Computed values

transition-state theory on ωB97M-V//r2SCAN+rVV10 with a CCSD(T) cluster correction predicts that the etch step (*O)3Si(OH) + HF(g) + NH3(g) → (*O)3SiF + H2O(g) + NH3(g) (HF replacing OH, with NH3 as the proton's relay) on hydroxylated α-cristobalite SiO2(101) with 4.9 single silanols per nm² (surface area of 1.63 nm² per cell) (remark: r2SCAN+rVV10 missed its lab check on barriers; a higher saddle may lie on the way; other bonds change too; the products lie above the transition state; the saddle covers only a later part of the step) has a log10 k_ads→TS (s⁻¹) at 25 °C, adsorbed state as reactant of -2.6, a log10 k_ads→TS (s⁻¹) at 250 °C, adsorbed state as reactant of 4.5 and a log10 k_ads→TS (s⁻¹) at 600 °C, adsorbed state as reactant of 8.4.
HSE06 + one-dimensional multiphonon theory gives Ba_Hf-F_O in baddeleyite-type HfO2 (3-coordinate O site, mean O–Hf bond length 2.08 Å, spin-only moments 0 μB (charge +1) and 1 μB (charge 0)) (remark: one charge is never the lowest (negative U); the host also self-traps holes; such values missed their lab check badly, and real capture can be far faster) a hole capture cross section by direct multiphonon emission at 300 K for the defect in charge state 0 of 1.8e-18 cm², a hole capture cross section by direct multiphonon emission at 150 K for the defect in charge state 0 of 7.8e-20 cm², a hole capture cross section by direct multiphonon emission at 450 K for the defect in charge state 0 of 7.6e-18 cm², a hole capture coefficient Cp at 300 K by direct multiphonon capture, initial charge state 0 of 1.2e-11 cm³/s and an Ea(σp) near 300 K, q = 0 before capture of 0.11 eV.